Simulation summary

r2SCAN+U+rVV10 predicts that CrCl2F (Immm) has a CBM effective mass of 1.80 mₑ.

r²SCAN gives Al2Zn3Ag2 (C2/m) a σ_abs/V for a small spherical nanoparticle in water at λ = 400–700 nm of 9.6 μm²/μm³ and a σ_abs/V for a small spherical nanoparticle in water at λ = 700–1350 nm of 1.8 μm²/μm³.

r²SCAN gives W3B2 (P4/mbm) an interband part of Im ε(ω) at a photon energy of 3 eV of 13 and an interband part of Im ε(ω) at a photon energy of 5 eV of 13.

r²SCAN gives AlPd2La2 (Immm) a number of electrons in occupied 3p states per Al atom of 2.1 and an aluminum 3p band centre (filled states only, Fermi level at zero) of -1.99 eV.

r²SCAN predicts that CaGaP (Pnma) has a K0 of 58 GPa.

r²SCAN gives GaBiO4 (Cmmm) a σ_abs/V for a small spherical nanoparticle in water at λ = 400–700 nm of 6.0 μm²/μm³ and a σ_abs/V for a small spherical nanoparticle in water at λ = 700–1350 nm of 2.3 μm²/μm³.

r2SCAN+U+rVV10 predicts that VBiKCl6 (P-31c) has a ⟨V_Bader⟩(K) of 21.5 Å^3, a ⟨V_Bader⟩(Bi) of 20.4 Å^3, a ⟨V_Bader⟩(V) of 11.5 Å^3 and a ⟨V_Bader⟩(Cl) of 33.7 Å^3.

r²SCAN predicts that CaLaNi4Sn2 (P-6m2) has an interband part of Im ε(ω) at a photon energy of 0.5 eV of 33, an interband part of Im ε(ω) at a photon energy of 0.75 eV of 29, an interband part of Im ε(ω) at a photon energy of 1 eV of 13, an interband part of Im ε(ω) at a photon energy of 1.25 eV of 12, an interband part of Im ε(ω) at a photon energy of 1.5 eV of 14 and an interband part of Im ε(ω) at a photon energy of 2 eV of 11.

r²SCAN predicts that Al3ZnCa2 (Cm) has an interband part of Im ε(ω) at a photon energy of 0.5 eV of 24, an interband part of Im ε(ω) at a photon energy of 0.75 eV of 36, an interband part of Im ε(ω) at a photon energy of 1 eV of 22, an interband part of Im ε(ω) at a photon energy of 1.25 eV of 19, an interband part of Im ε(ω) at a photon energy of 1.5 eV of 27 and an interband part of Im ε(ω) at a photon energy of 2 eV of 30.

r²SCAN predicts that ZrScY2N4 (P2/m) has a G-modulus of 150 GPa, a tensile modulus of 362 GPa, a Poisson's ratio ν of 0.20, a volumetric mass density of 5.89 g/cm^3, a bulk modulus under hydrostatic loading of 203 GPa and a universal anisotropic index of 0.00.

r²SCAN predicts that Ru4MnZr5 (P4/mmm) has a net magnetization of 0.2 Bohr magnetons per atom.

r2SCAN + spin-orbit coupling gives SrLiTeI (R-3m) a spin-splitting energy ΔE (VB) of 0.00 meV, a linear-in-k valence-band spin-splitting parameter of 0.00 eV Å, a spin-orbit-induced spin splitting in the conduction band of 0.00 meV and a spin-splitting coefficient α for conduction electrons of 0.00 eV Å.

r2SCAN+rVV10 shifted to the HSE06 gap gives PtFr2I6 (Fm-3m) a refractive index in the long-wavelength limit of 2.38, an optical permittivity ε_opt of 5.67, an index of refraction n for 589 nm light of 3.07, an energy at which direct absorption first reaches 1 per micrometre of 1.87 eV, a theoretical absorption onset relative to the band gap of 0.63 eV and an energy at which direct absorption first reaches 10 per micrometre of 2.12 eV.

r2SCAN+U predicts that V2TaBaO8 (P1) has a net magnetization of 0.0 Bohr magnetons per atom.

r²SCAN gives Sc2PtGa3 (Pmm2) a density of states at the Fermi energy including spin-orbit interaction of 0.47 per eV per atom.

r2SCAN+U predicts that Sc4NiCaO8 (R3m) has a volume of 13 Å^3/atom.

r²SCAN gives IrRb3H6 (Fm-3m) an elastic tensor component C11 of 53.7 GPa, an elastic tensor component C12 of 13.0 GPa and an elastic tensor component C44 of 13.4 GPa.

r²SCAN predicts that Au2Ag6Sb (Immm) has an interband part of Im ε(ω) at a photon energy of 0.5 eV of 81, an interband part of Im ε(ω) at a photon energy of 0.75 eV of 61, an interband part of Im ε(ω) at a photon energy of 1 eV of 48, an interband part of Im ε(ω) at a photon energy of 1.25 eV of 38, an interband part of Im ε(ω) at a photon energy of 1.5 eV of 32 and an interband part of Im ε(ω) at a photon energy of 2 eV of 13.

r²SCAN predicts that PdK2CsF6 (P21/c) has a net magnetization of 0.1 Bohr magnetons per atom.

r²SCAN gives HgAg2F5 (C2/c) a ΔEf of -1.4 eV atom⁻¹.

r2SCAN + spin-orbit coupling gives GeSi (C2/m) a spin-splitting energy ΔE (VB) of 0.00 meV, a linear-in-k valence-band spin-splitting parameter of 0.00 eV Å, a spin-orbit-induced spin splitting in the conduction band of 0.00 meV and a spin-splitting coefficient α for conduction electrons of 0.00 eV Å.

r²SCAN predicts that Ru2Ta2Zr (Cmcm) has an interband part of Im ε(ω) at a photon energy of 3 eV of 23 and an interband part of Im ε(ω) at a photon energy of 5 eV of 14.

r²SCAN predicts that RuMnCrV (F-43m) has a number of electrons in occupied 3d states per V atom of 3.9, a vanadium 3d band centre (filled states only, Fermi level at zero) of -2.24 eV, a number of electrons in occupied 3d states per Cr atom of 5.0, a chromium 3d band centre (filled states only, Fermi level at zero) of -2.56 eV, a number of electrons in occupied 3d states per Mn atom of 5.5 and a manganese 3d band centre (filled states only, Fermi level at zero) of -3.12 eV.

r2SCAN+rVV10 shifted to the HSE06 gap predicts that SrAu2SiS4 (I222) has a RI at 589 nm (along a) of 2.72, a nb(589 nm) of 2.61 and a refractive index nc at 589 nm of 2.66.